Relaxed structures from a DFT study of these cases:
- C on Ga's site with added H near the interface of Al2O3 on GaN(0001)
- C on Ga's site near the interface of Al2O3 on GaN(0001)

They can include metastable forms and reference structures, such as a clean host or a free molecule. Learned potentials proposed many of the starting structures, and made any amorphous part.

A periodic cell (Al52CGa74H5N75O79, charge +2), relaxed in HSE06:
286
Lattice="11.4785 0 0 -0.4415 11.47 0 -0.3313 -0.3754 23.6772" pbc="T T T"
N 7.861 5.5 0.047
N 0.797 10.091 0.041
N 8.744 2.46 0.122
N 2.53 4.011 0.074
N 10.955 4.787 0.135
N 6.541 0.177 0.239
N 0.34 1.694 0.198
N 4.748 6.269 0.169
N 6.961 8.558 0.154
N 3.905 9.369 0.186
N 1.685 7.066 0.262
N 10.044 7.835 0.303
N 9.156 10.892 0.288
Ga 5.163 1.488 0.674
Ga 2.162 2.202 0.697
Ga 7.359 3.741 0.677
Ga 4.314 4.475 0.749
Ga 2.55 10.634 0.736
Ga 10.478 3.011 0.775
Ga 1.228 5.245 0.797
Ga 9.575 6.004 0.803
Ga 6.556 6.754 0.769
Ga 3.485 7.579 0.815
Ga 0.344 8.361 0.831
Ga 5.669 9.833 0.822
Ga 10.968 11.345 0.791
Ga 8.302 0.736 0.853
Ga 8.682 9.089 0.882
N 5.192 1.453 2.67
N 2.12 2.212 2.674
N 10.508 2.98 2.73
N 7.402 3.737 2.684
N 4.313 4.499 2.718
N 1.234 5.266 2.744
N 6.537 6.794 2.736
N 2.553 10.635 2.706
N 10.959 11.388 2.738
N 8.294 0.702 2.784
N 9.616 6.018 2.756
N 3.449 7.572 2.757
N 0.361 8.338 2.773
N 8.726 9.101 2.809
N 5.655 9.864 2.765
Ga 3.44 0.95 3.335
Ga 5.646 3.225 3.332
Ga 6.513 0.195 3.362
Ga 0.362 1.71 3.352
Ga 8.732 2.494 3.369
Ga 2.557 3.983 3.354
Ga 10.948 4.756 3.379
Ga 7.845 5.506 3.358
Ga 4.772 6.279 3.353
Ga 1.687 7.046 3.369
Ga 10.057 7.808 3.365
Ga 6.96 8.575 3.398
Ga 3.878 9.367 3.36
Ga 0.806 10.13 3.374
Ga 9.185 10.894 3.384
N 6.526 0.193 5.321
N 3.433 0.953 5.307
N 0.36 1.708 5.322
N 8.75 2.482 5.335
N 5.651 3.237 5.304
N 2.55 3.993 5.324
N 10.951 4.758 5.347
N 7.859 5.527 5.323
N 4.772 6.298 5.319
N 1.686 7.042 5.326
N 10.064 7.811 5.326
N 3.881 9.367 5.325
N 0.801 10.128 5.327
N 9.194 10.891 5.344
N 6.978 8.594 5.352
Ga 8.297 0.694 5.948
Ga 5.196 1.46 5.943
Ga 7.414 3.749 5.949
Ga 4.322 4.51 5.927
Ga 6.541 6.803 5.949
Ga 3.451 7.577 5.926
Ga 0.359 8.331 5.88
Ga 8.755 9.103 5.946
Ga 5.652 9.88 5.948
Ga 2.563 10.645 5.945
Ga -0.079 -0.068 5.959
Ga 2.115 2.217 5.974
Ga 10.518 2.971 5.975
Ga 1.234 5.263 5.963
Ga 9.621 6.029 5.952
N 0.371 8.327 7.83
N -0.056 -0.088 7.938
N 8.309 0.679 7.91
N 5.183 1.461 7.901
N 7.426 3.761 7.91
N 4.312 4.529 7.883
N 9.633 6.042 7.938
N 6.551 6.826 7.909
N 3.435 7.591 7.904
N 8.796 9.099 7.924
N 5.66 9.886 7.908
N 2.549 10.641 7.921
N 2.107 2.23 7.952
N 10.536 2.961 7.951
N 1.22 5.283 7.965
Ga 1.674 7.08 8.445
Ga 6.527 0.215 8.54
Ga 8.745 2.466 8.528
Ga 5.641 3.25 8.495
Ga 4.776 6.312 8.489
Ga 10.123 7.816 8.466
Ga 7.007 8.623 8.509
Ga 3.894 9.382 8.516
Ga 0.802 10.075 8.472
Ga 3.427 0.952 8.575
Ga 0.367 1.675 8.623
Ga 2.571 4.013 8.565
Ga 10.921 4.751 8.586
Ga 7.859 5.547 8.557
Ga 9.208 10.898 8.554
N 5.625 3.279 10.423
N 4.742 6.369 10.423
N 6.503 0.259 10.49
N 3.355 0.91 10.539
N 8.744 2.468 10.464
N 2.551 4.086 10.543
N 7.872 5.591 10.531
N 10.538 7.891 10.535
N 7.097 8.671 10.45
N 3.901 9.403 10.46
N 0.745 9.653 10.535
N 9.247 10.9 10.505
N 0.369 1.571 10.627
N 10.89 4.727 10.57
N 1.429 7.317 10.58
C 0.396 8.293 10.628
Ga 7.4 3.74 11.047
Ga 5.149 1.521 11.149
Ga 10.481 2.881 11.143
Ga 4.373 4.581 11.074
Ga 1.155 5.33 11.108
Ga 6.525 6.897 11.074
Ga 3.465 7.668 11.089
Ga 8.896 9.136 11.084
Ga 5.699 9.936 11.067
Ga 8.289 0.691 11.159
Ga 2.114 2.252 11.211
Ga 2.565 10.567 11.202
Ga 9.617 5.983 11.324
Ga -0.508 11.198 11.303
H 8.36 0.601 12.694
O 6.615 7.422 12.828
O 4.803 1.899 12.916
O 7.303 3.348 12.854
O 4.819 4.764 12.905
O 1.056 5.112 12.926
O 3.88 7.534 12.871
O 9.188 8.906 12.888
O 5.341 10.015 12.869
O 1.818 2.491 13.042
O 10.363 2.969 13.055
O 9.067 6.146 13.123
O -0.183 10.667 13.066
O 2.546 10.797 13.067
O 0.413 7.835 13.642
H 1.224 8.356 13.572
Al 5.594 3.266 13.741
Al 8.177 7.691 13.673
Al 0.454 3.584 13.791
Al 5.327 8.419 13.817
Al 8.693 2.881 13.876
Al 4.133 6.082 13.876
Al 4.159 10.911 13.93
Al 10.585 9.232 14.139
Al 0.889 6.236 14.346
Al 1.135 11.226 14.317
Al 2.805 2.438 14.543
O 8.619 1.312 14.732
O -0.402 5.03 14.807
O 2.622 6.087 14.768
O 7.003 8.658 14.839
Al 9.301 5.704 14.932
O 5.503 0.473 15.023
O 4.131 3.552 14.998
O 5.153 6.911 15.018
O 4.245 9.431 14.965
O 0.362 0.855 15.109
O 9.609 7.611 15.101
O 3.009 0.763 15.177
O 6.627 2.957 15.222
O 8.891 4.001 15.17
O 9.452 10.264 15.213
O 0.735 9.767 15.29
Al 10.114 0.536 15.368
O 1.342 3.168 15.366
Al 7 1.168 15.598
O 7.537 5.948 15.701
Al 7.971 9.661 15.952
Al 6.529 7.351 16.128
Al 7.428 4.205 16.3
O 0.795 6.433 16.378
Al 4.481 0.843 16.512
Al 2.529 6.482 16.486
Al 0.609 1.978 16.642
Al -0.164 4.988 16.597
O 7.257 11.108 16.556
Al 4.336 3.931 16.732
Al 4.067 9.163 16.661
O 10.304 1.473 16.832
O 2.571 8.21 16.839
Al 1.004 9.174 16.907
O 9.786 5.82 16.963
Al 9.607 7.596 17.026
O 7.973 8.293 17.082
O 6.132 1.43 17.212
O 3.792 2.351 17.302
O 5.318 8.047 17.339
O 5.906 4.502 17.373
O 3.221 5.189 17.434
O 10.813 8.838 17.435
O 0.028 3.552 17.539
O 3.952 10.752 17.454
O 8.509 3.825 17.768
Al 7.131 0.361 18.085
O 1.475 1.35 18.085
Al 9.532 2.446 18.051
O 1.558 9.862 18.494
Al 9.058 5.347 18.708
O 8.482 1.172 18.768
Al 3.34 2.332 19.018
O 9.68 7.21 18.992
Al 5.065 7.679 19.068
Al 10.269 9.294 19.115
Al 1.52 -0.014 19.215
Al 5.886 4.645 19.208
O 5.89 10.779 19.243
O 1.622 6.635 19.342
O 8.676 10.108 19.348
O -0.64 11.006 19.308
Al 0.303 3.46 19.409
O 2.136 3.658 19.377
Al 2.915 5.315 19.375
O 4.636 6.013 19.413
O 3.729 8.802 19.41
Al 4.069 10.644 19.364
O 10.552 2.188 19.507
O 10.701 4.957 19.453
O 3.382 0.608 19.602
Al 1.925 8.437 19.646
Al 9.853 0.487 19.689
O 4.819 3.275 19.682
O 7.531 5.2 19.708
Al -0.23 6.663 19.837
O 6.49 8.096 19.938
Al 7.106 9.686 19.872
O 0.1 8.489 20.083
O 1.574 -0.285 21.139
O 0.527 3.628 21.318
O 3.022 5.164 21.292
O 3.956 10.613 21.315
O 9.314 0.624 21.417
O 6.733 2.095 21.359
O 3.407 2.292 21.545
O 5.796 4.779 21.534
O 2.028 8.627 21.462
Al 5.246 2.946 21.578
O 8.958 3.858 21.592
O 10.768 6.315 21.567
O 7.24 9.755 21.637
Al 3.157 0.458 21.677
Al 7.597 5.129 21.659
O 8.014 6.919 21.731
O 4.823 7.645 21.741
O 10.025 9.259 21.749
Al 0.471 9.59 21.77
Al 8.346 2.133 21.911
Al 2.233 3.651 21.857
Al 10.599 4.517 21.933
Al 6.625 8.068 21.892
Al 4.469 5.902 21.983
Al 3.651 8.999 22.007
Al 8.761 10.473 22.147
Al 9.617 7.527 22.156
H 6.249 -0.227 22.897
H -0.016 1.302 22.856
H 1.353 6.719 22.921
N 3.096 0.519 23.652
N 5.262 2.871 23.661

A periodic cell (Al52CGa74H5N75O79, charge +1, net moment 1 μB), relaxed in HSE06:
286
Lattice="11.4785 0 0 -0.4415 11.47 0 -0.3313 -0.3754 23.6772" pbc="T T T"
N 7.862 5.499 0.047
N 0.798 10.091 0.039
N 8.746 2.459 0.124
N 2.532 4.011 0.073
N 10.957 4.787 0.13
N 6.543 0.177 0.24
N 0.342 1.694 0.197
N 4.75 6.269 0.171
N 6.963 8.558 0.155
N 3.907 9.369 0.186
N 1.688 7.066 0.26
N 10.045 7.835 0.303
N 9.157 10.892 0.287
Ga 5.165 1.488 0.678
Ga 2.164 2.202 0.7
Ga 7.36 3.741 0.682
Ga 2.551 10.634 0.739
Ga 10.481 3.012 0.777
Ga 4.315 4.474 0.753
Ga 1.229 5.245 0.798
Ga 9.579 6.003 0.804
Ga 6.558 6.754 0.773
Ga 3.486 7.579 0.819
Ga 0.345 8.36 0.833
Ga 5.671 9.833 0.826
Ga 10.969 11.344 0.794
Ga 8.304 0.735 0.858
Ga 8.684 9.089 0.886
N 5.195 1.453 2.671
N 2.123 2.212 2.674
N 10.511 2.981 2.729
N 7.405 3.737 2.684
N 4.317 4.499 2.718
N 1.237 5.267 2.742
N 6.54 6.794 2.736
N 2.555 10.634 2.705
N 10.962 11.387 2.737
N 8.297 0.701 2.785
N 9.62 6.018 2.754
N 3.452 7.572 2.756
N 0.364 8.339 2.769
N 8.729 9.101 2.808
N 5.658 9.864 2.765
Ga 3.443 0.949 3.341
Ga 5.649 3.225 3.338
Ga 6.517 0.194 3.369
Ga 0.365 1.709 3.357
Ga 8.737 2.494 3.374
Ga 2.559 3.985 3.36
Ga 10.952 4.757 3.386
Ga 7.85 5.507 3.364
Ga 4.775 6.28 3.359
Ga 1.688 7.047 3.376
Ga 10.062 7.808 3.373
Ga 6.964 8.576 3.405
Ga 3.881 9.367 3.367
Ga 0.808 10.127 3.382
Ga 9.189 10.893 3.393
N 6.532 0.192 5.324
N 3.438 0.952 5.307
N 0.365 1.708 5.321
N 8.755 2.482 5.336
N 5.656 3.237 5.305
N 2.555 3.995 5.323
N 10.957 4.759 5.345
N 7.864 5.528 5.322
N 4.776 6.299 5.319
N 1.689 7.044 5.324
N 10.071 7.812 5.324
N 3.885 9.367 5.325
N 0.804 10.126 5.325
N 9.2 10.89 5.345
N 6.983 8.595 5.353
Ga 4.327 4.511 5.933
Ga 3.45 7.577 5.939
Ga 0.364 8.331 5.909
Ga -0.071 -0.071 5.972
Ga 8.304 0.692 5.957
Ga 5.2 1.459 5.95
Ga 2.12 2.217 5.979
Ga 10.525 2.973 5.981
Ga 7.421 3.75 5.955
Ga 1.24 5.269 5.976
Ga 9.628 6.033 5.963
Ga 6.545 6.804 5.955
Ga 8.764 9.1 5.96
Ga 5.655 9.878 5.958
Ga 2.564 10.643 5.957
N 0.377 8.326 7.842
N -0.049 -0.087 7.937
N 8.316 0.68 7.914
N 5.19 1.462 7.904
N 7.433 3.761 7.911
N 4.321 4.529 7.884
N 9.637 6.041 7.931
N 6.557 6.826 7.909
N 3.441 7.59 7.902
N 8.802 9.097 7.923
N 5.664 9.886 7.912
N 2.555 10.642 7.917
N 2.114 2.229 7.95
N 10.542 2.963 7.951
N 1.23 5.284 7.96
Ga 6.534 0.214 8.546
Ga 8.754 2.467 8.533
Ga 5.649 3.252 8.501
Ga 4.78 6.317 8.493
Ga 1.675 7.088 8.506
Ga 10.137 7.814 8.522
Ga 7.018 8.625 8.516
Ga 3.892 9.38 8.525
Ga 0.807 10.067 8.524
Ga 3.432 0.947 8.579
Ga 0.372 1.672 8.625
Ga 2.575 4.015 8.564
Ga 10.93 4.757 8.588
Ga 7.87 5.55 8.562
Ga 9.219 10.892 8.561
N 5.64 3.28 10.428
N 4.752 6.369 10.425
N 6.512 0.259 10.494
N 3.365 0.913 10.541
N 8.754 2.471 10.468
N 2.566 4.081 10.54
N 7.881 5.597 10.533
N 1.471 7.288 10.546
N 10.481 7.873 10.52
N 7.099 8.674 10.455
N 3.896 9.404 10.47
N 0.758 9.713 10.515
N 9.257 10.896 10.512
N 0.374 1.582 10.627
N 10.9 4.74 10.571
C 0.4 8.304 10.789
Ga 5.155 1.519 11.148
Ga 10.492 2.898 11.141
Ga 7.416 3.75 11.051
Ga 4.383 4.583 11.071
Ga 1.178 5.341 11.094
Ga 6.531 6.901 11.077
Ga 3.451 7.659 11.09
Ga 8.915 9.12 11.09
Ga 5.697 9.933 11.064
Ga 8.305 0.687 11.16
Ga 2.121 2.254 11.207
Ga 2.537 10.565 11.206
Ga 9.637 6.046 11.304
Ga -0.478 11.187 11.292
H 8.366 0.621 12.697
H 0.512 7.96 12.681
O 6.625 7.425 12.836
O 4.817 1.898 12.919
O 7.312 3.353 12.861
O 4.824 4.762 12.909
O 1.064 5.13 12.919
O 3.914 7.531 12.866
O 9.177 8.944 12.914
O 5.358 10.016 12.872
O 1.827 2.508 13.04
O 10.374 2.978 13.06
O 9.059 6.157 13.124
O -0.184 10.68 13.081
O 2.56 10.833 13.077
O 0.265 7.793 13.612
Al 5.601 3.269 13.739
Al 8.187 7.705 13.675
Al 0.465 3.606 13.785
Al 5.333 8.416 13.811
Al 8.707 2.886 13.874
Al 4.138 6.086 13.872
Al 4.174 10.907 13.92
Al 10.601 9.257 14.143
Al 0.887 6.27 14.324
Al 1.147 11.202 14.319
Al 2.804 2.437 14.542
O 8.627 1.32 14.743
O -0.396 5.043 14.807
O 2.621 6.09 14.758
Al 9.3 5.711 14.915
O 7.001 8.656 14.852
O 5.504 0.473 15.024
O 4.131 3.549 15.001
O 5.151 6.903 15.029
O 4.256 9.432 14.965
O 0.381 0.848 15.128
O 9.576 7.603 15.132
O 3.007 0.774 15.205
O 6.626 2.96 15.228
O 8.893 4.009 15.172
O 9.458 10.27 15.238
O 0.716 9.753 15.301
Al 10.127 0.541 15.371
O 1.343 3.176 15.366
Al 7 1.171 15.596
O 7.537 5.945 15.735
Al 7.973 9.661 15.958
Al 6.527 7.352 16.133
Al 7.428 4.206 16.303
O 0.795 6.468 16.36
Al 4.474 0.846 16.506
Al 2.534 6.491 16.468
Al 0.62 1.988 16.642
Al -0.151 5.006 16.589
O 7.25 11.108 16.557
Al 4.331 3.934 16.731
Al 4.071 9.167 16.656
O 10.313 1.491 16.832
O 2.581 8.212 16.85
Al 0.997 9.152 16.906
O 9.801 5.819 16.996
Al 9.592 7.592 17.028
O 7.965 8.305 17.107
O 6.128 1.432 17.213
O 3.792 2.357 17.312
O 5.316 8.051 17.345
O 5.9 4.497 17.381
O 3.212 5.196 17.431
O 0.049 3.576 17.543
O 10.809 8.822 17.45
O 3.954 10.754 17.458
O 8.506 3.823 17.774
Al 7.125 0.359 18.081
O 1.473 1.367 18.106
Al 9.524 2.443 18.052
O 1.555 9.859 18.494
Al 9.061 5.344 18.715
O 8.48 1.165 18.765
Al 3.337 2.331 19.022
O 9.673 7.212 19.021
Al 5.063 7.679 19.068
Al 10.266 9.287 19.122
Al 1.518 -0.016 19.215
Al 5.884 4.641 19.209
O 5.889 10.777 19.245
O 1.615 6.636 19.347
O -0.642 11.004 19.307
Al 0.305 3.458 19.405
O 2.14 3.663 19.385
Al 2.911 5.32 19.371
O 4.633 6.012 19.414
O 3.728 8.801 19.419
O 8.677 10.109 19.36
Al 4.069 10.644 19.362
O 10.547 2.19 19.504
O 10.695 4.951 19.483
O 3.382 0.605 19.606
Al 1.924 8.439 19.647
Al 9.852 0.485 19.689
O 4.821 3.271 19.691
O 7.529 5.196 19.713
Al -0.234 6.664 19.847
O 6.486 8.093 19.942
Al 7.105 9.682 19.87
O 0.102 8.491 20.093
O 1.573 -0.287 21.14
O 0.529 3.617 21.32
O 3.021 5.167 21.294
O 3.958 10.613 21.317
O 9.314 0.624 21.417
O 6.734 2.093 21.363
O 3.406 2.29 21.547
O 5.795 4.779 21.539
O 2.03 8.627 21.464
Al 5.247 2.944 21.582
O 8.957 3.856 21.595
O 10.774 6.319 21.579
O 7.237 9.754 21.637
Al 3.157 0.456 21.679
Al 7.595 5.128 21.663
O 8.013 6.918 21.734
O 4.823 7.643 21.745
O 10.022 9.259 21.75
Al 0.471 9.588 21.771
Al 8.347 2.133 21.915
Al 2.234 3.651 21.856
Al 10.601 4.516 21.924
Al 6.625 8.067 21.895
Al 4.468 5.901 21.987
Al 3.653 8.998 22.008
Al 8.758 10.473 22.147
Al 9.616 7.527 22.158
H 6.251 -0.227 22.898
H -0.013 1.303 22.855
H 1.355 6.719 22.919
N 3.097 0.518 23.652
N 5.263 2.87 23.661

A periodic cell (Al52CGa74H5N75O79), relaxed in HSE06:
286
Lattice="11.4785 0 0 -0.4415 11.47 0 -0.3313 -0.3754 23.6772" pbc="T T T"
N 7.868 5.495 0.047
N 0.8 10.09 0.039
N 8.75 2.455 0.119
N 2.535 4.002 0.088
N 10.962 4.784 0.126
N 6.547 0.174 0.238
N 0.345 1.69 0.196
N 4.758 6.263 0.165
N 6.969 8.554 0.152
N 3.914 9.367 0.185
N 1.694 7.062 0.254
N 10.052 7.83 0.29
N 9.159 10.887 0.28
Ga 5.168 1.483 0.68
Ga 2.168 2.193 0.706
Ga 7.364 3.737 0.677
Ga 2.555 10.628 0.738
Ga 10.484 3.01 0.772
Ga 4.32 4.472 0.753
Ga 1.232 5.242 0.796
Ga 9.585 6.001 0.798
Ga 6.563 6.75 0.769
Ga 3.495 7.575 0.81
Ga 0.35 8.358 0.825
Ga 5.677 9.83 0.824
Ga 10.97 11.341 0.789
Ga 8.309 0.731 0.853
Ga 8.691 9.083 0.877
N 5.199 1.452 2.672
N 2.126 2.21 2.677
N 10.514 2.981 2.725
N 7.408 3.737 2.681
N 4.321 4.5 2.718
N 1.24 5.268 2.739
N 9.624 6.019 2.748
N 6.544 6.795 2.732
N 3.457 7.573 2.748
N 2.559 10.634 2.704
N 10.963 11.388 2.733
N 8.3 0.702 2.781
N 0.368 8.34 2.762
N 8.733 9.101 2.801
N 5.663 9.865 2.763
Ga 3.447 0.948 3.344
Ga 5.653 3.226 3.338
Ga 6.521 0.195 3.37
Ga 0.367 1.709 3.357
Ga 8.74 2.495 3.373
Ga 2.563 3.986 3.36
Ga 10.955 4.759 3.383
Ga 7.853 5.508 3.36
Ga 4.778 6.282 3.357
Ga 1.693 7.049 3.371
Ga 10.066 7.81 3.367
Ga 6.969 8.577 3.402
Ga 3.885 9.367 3.365
Ga 0.811 10.13 3.378
Ga 9.192 10.893 3.391
N 6.534 0.197 5.324
N 3.442 0.957 5.307
N 0.367 1.713 5.317
N 8.757 2.486 5.332
N 5.66 3.241 5.303
N 2.558 4 5.321
N 10.959 4.764 5.34
N 7.866 5.533 5.316
N 4.778 6.305 5.314
N 1.692 7.05 5.314
N 10.072 7.819 5.313
N 6.985 8.601 5.348
N 3.888 9.372 5.32
N 0.807 10.134 5.318
N 9.202 10.896 5.341
Ga 4.33 4.517 5.933
Ga 3.451 7.583 5.941
Ga 0.365 8.337 5.902
Ga -0.069 -0.065 5.975
Ga 8.307 0.697 5.961
Ga 5.204 1.465 5.956
Ga 2.122 2.223 5.979
Ga 10.527 2.979 5.981
Ga 7.424 3.756 5.957
Ga 1.242 5.278 5.976
Ga 9.63 6.041 5.959
Ga 6.547 6.809 5.954
Ga 8.767 9.105 5.961
Ga 5.656 9.883 5.961
Ga 2.567 10.648 5.961
N 0.377 8.339 7.821
N -0.047 -0.075 7.934
N 8.316 0.689 7.917
N 5.193 1.474 7.907
N 2.117 2.238 7.945
N 10.543 2.972 7.946
N 7.437 3.77 7.909
N 4.325 4.539 7.88
N 9.638 6.054 7.918
N 6.557 6.834 7.903
N 3.44 7.599 7.895
N 8.803 9.105 7.917
N 5.662 9.895 7.914
N 2.558 10.653 7.915
N 1.232 5.296 7.952
Ga 8.757 2.477 8.541
Ga 5.653 3.265 8.509
Ga 4.779 6.329 8.497
Ga 1.668 7.109 8.513
Ga 10.146 7.826 8.529
Ga 7.02 8.632 8.517
Ga 3.888 9.386 8.534
Ga 0.808 10.072 8.53
Ga 6.533 0.222 8.556
Ga 3.433 0.957 8.587
Ga 0.375 1.685 8.63
Ga 2.578 4.024 8.56
Ga 10.928 4.771 8.579
Ga 7.874 5.562 8.561
Ga 9.222 10.899 8.564
N 5.647 3.301 10.433
N 4.753 6.383 10.425
N 6.51 0.267 10.504
N 3.37 0.935 10.547
N 8.759 2.485 10.475
N 2.572 4.09 10.529
N 7.886 5.61 10.525
N 1.49 7.286 10.499
N 10.447 7.879 10.483
N 7.094 8.682 10.451
N 3.889 9.407 10.478
N 0.767 9.764 10.477
N 9.258 10.907 10.511
N 0.379 1.61 10.63
N 10.896 4.76 10.552
C 0.4 8.327 10.895
Ga 1.18 5.362 11.047
Ga 10.5 2.929 11.15
Ga 7.425 3.772 11.057
Ga 4.382 4.601 11.084
Ga 6.532 6.907 11.078
Ga 3.432 7.655 11.103
Ga 8.914 9.12 11.088
Ga 5.692 9.931 11.062
Ga 8.31 0.695 11.161
Ga 5.158 1.542 11.161
Ga 2.126 2.277 11.224
Ga 2.527 10.581 11.205
Ga 9.644 6.082 11.301
Ga -0.466 11.206 11.279
H 0.4 8.315 11.979
H 8.361 0.642 12.699
O 6.627 7.404 12.839
O 4.829 1.958 12.919
O 7.326 3.398 12.872
O 4.773 4.786 12.924
O 1.059 5.122 12.869
O 3.863 7.492 12.887
O 9.163 8.946 12.906
O 5.36 9.966 12.87
O 1.844 2.548 13.062
O 10.388 3.027 13.07
O 9.07 6.14 13.122
O -0.162 10.718 13.064
O 2.582 10.865 13.078
Al 5.61 3.317 13.745
Al 8.197 7.696 13.685
O 0.226 7.862 13.742
Al 0.478 3.641 13.818
Al 5.321 8.357 13.813
Al 8.721 2.901 13.882
Al 4.026 6.062 13.937
Al 4.188 10.847 13.916
Al 0.842 6.357 14.128
Al 10.667 9.251 14.082
Al 1.603 -0.219 14.32
Al 2.811 2.481 14.571
O 8.64 1.323 14.736
O 2.478 6.111 14.837
O -0.33 5.149 14.865
Al 9.295 5.719 14.937
O 6.97 8.627 14.862
O 5.5 0.45 14.997
O 4.132 3.616 15.019
O 5.108 6.872 15.034
O 4.245 9.395 14.961
O 0.357 0.905 15.071
O 2.998 0.823 15.225
O 6.639 2.95 15.226
O 8.943 3.998 15.195
O 9.451 7.562 15.167
O 9.475 10.231 15.201
Al 10.127 0.501 15.354
O 1.343 3.196 15.404
O 0.77 9.874 15.362
Al 7.004 1.147 15.571
O 7.479 5.89 15.722
Al 7.993 9.614 15.941
Al 6.505 7.318 16.131
Al 7.445 4.178 16.323
Al 4.475 0.828 16.489
O 7.275 11.083 16.526
Al 0.605 1.95 16.627
Al 2.417 6.446 16.57
Al 4.038 9.126 16.647
Al -0.198 4.984 16.653
Al 4.355 3.944 16.756
O 10.326 1.356 16.868
O 0.754 6.363 16.933
O 2.543 8.191 16.856
Al 0.986 9.17 16.917
O 9.714 5.786 16.997
Al 9.572 7.57 17.048
O 7.937 8.29 17.135
O 6.135 1.393 17.189
O 3.816 2.352 17.301
O 5.292 8.021 17.347
O 5.923 4.468 17.415
O 10.779 8.838 17.432
O 3.943 10.729 17.441
O -0.085 3.479 17.539
O 3.261 5.194 17.474
O 8.504 3.769 17.794
Al 9.585 2.421 18.034
Al 7.154 0.336 18.053
O 1.49 1.363 18.103
O 1.56 9.851 18.516
Al 9.058 5.311 18.713
O 8.49 1.153 18.759
Al 3.312 2.314 18.99
O 9.69 7.195 19.02
Al 5.062 7.663 19.069
Al 10.273 9.272 19.114
Al 1.52 -0.024 19.219
Al 5.89 4.622 19.232
O 5.898 10.763 19.22
Al 4.074 10.636 19.34
O -0.635 10.989 19.321
Al 0.298 3.428 19.412
O 2.122 3.649 19.365
Al 2.93 5.296 19.395
O 3.739 8.796 19.435
O 8.685 10.094 19.372
O 10.556 2.156 19.536
O 10.706 4.927 19.476
O 4.652 6.001 19.465
O 1.677 6.625 19.478
O 3.387 0.597 19.603
Al 9.85 0.465 19.685
O 4.799 3.263 19.699
O 7.539 5.18 19.725
Al 1.935 8.428 19.665
Al -0.198 6.642 19.814
O 6.487 8.079 19.944
Al 7.106 9.668 19.857
O 0.108 8.478 20.088
O 1.575 -0.278 21.148
O 0.536 3.6 21.331
O 3.046 5.116 21.315
O 3.973 10.616 21.318
O 9.308 0.611 21.418
O 6.731 2.085 21.366
O 5.811 4.76 21.544
O 2.033 8.649 21.48
O 3.406 2.272 21.566
Al 5.24 2.933 21.577
O 8.964 3.845 21.598
O 10.782 6.304 21.562
O 7.235 9.746 21.63
Al 3.165 0.447 21.677
Al 7.607 5.119 21.661
O 8.02 6.911 21.734
O 4.828 7.638 21.755
O 10.029 9.252 21.751
Al 0.472 9.591 21.766
Al 8.349 2.122 21.906
Al 2.237 3.626 21.876
Al 10.609 4.509 21.916
Al 6.63 8.06 21.889
Al 4.482 5.889 21.974
Al 3.664 9.001 22.004
Al 9.631 7.515 22.139
Al 8.758 10.461 22.138
H 6.251 -0.228 22.896
H -0.005 1.301 22.854
H 1.358 6.713 22.913
N 3.102 0.511 23.658
N 5.266 2.864 23.665
